Computed values

Compound & Symmetry & observed & Theory & Strong-absorption edge at α = 10 × 10⁴ cm⁻¹ [eV] & Reflectance R at λ = 589 nm [%] & Refractive index at 589 nm & Imaginary refractive index (589 nm) & Refractive index at 193 nm & Imaginary refractive index (193 nm) \\
\hline
LaBiO2Br2 & P4mm, no. 99 & - & TASK & 4.804 & 13.59 & 2.168 & 0.000 & 2.694 & 1.125 \\
Sr2SnS3 & C2/c, no. 15 & - & HSE & 2.720 & 23.95 & 2.917 & 0.000 & 1.534 & 1.546 \\
Ca2CdAsSb & Cmc21, no. 36 & - & GGA-PBEsol & 1.553 & 44.37 & 4.672 & 1.192 & 1.074 & 1.871 \\
Al4C3 & C2/m & Al4C3 (phase not stated): refractive index 2.7 (at 589 nm, hexagonal) & r²SCAN & 3.775 & 23.07 & 2.849 & 0.001 & 2.424 & 2.316 \\
Cd8S6TeSe & Pm, no. 6 & - & TM & 2.651 & 21.93 & 2.726 & 0.291 & 1.975 & 1.656 \\
K2Li2TiSe4 & C222 & - & GGA-PBEsol & 2.447 & 23.06 & 2.842 & 0.122 & 1.965 & 1.274 \\
HfZrTiPtS8 & P2/m, no. 10 & - & HSE06+D3 & 1.875 & 31.15 & 3.333 & 0.767 & 2.131 & 1.346 \\
VSeSH & Pm, no. 6 & - & vdW-DF2 & 1.688 & 52.80 & 5.067 & 2.477 & 0.744 & 1.238 \\
Sr3Nb2O8 & R-3m, no. 166 & - & GGA-PBEsol & 5.097 & 12.82 & 2.115 & 0.000 & 2.388 & 0.914 \\
Cs2H2SSe & P-1 & - & GGA-PBEsol & 3.672 & 10.53 & 1.961 & 0.000 & 2.164 & 0.730 \\
CaGe2O5 & P-1, no. 2 & - & DSH & 7.008 & 8.187 & 1.802 & 0.000 & 2.093 & 0.028 \\
Hg2V2O7 & C2/m, no. 12 & - & GGA-PBEsol & 2.124 & 26.28 & 3.034 & 0.436 & 1.598 & 1.570 \\
IrAsSe & P213, no. 198 & - & HSE & 2.902 & 35.14 & 3.911 & 0.000 & 2.319 & 2.703 \\
Mg2ZrTiO6 & R3 & - & HSE & 5.551 & 11.10 & 1.999 & 0.000 & 2.311 & 0.829 \\
Cu2GeSe3 & Cmc21, no. 36 & - & r2SCAN50 & 3.512 & 22.77 & 2.825 & 0.000 & 2.669 & 1.434 \\
Mg2Ga2AlVS6Se2 & Cm, no. 8 & - & WC & 2.522 & 23.53 & 2.882 & 0.079 & 2.140 & 1.754 \\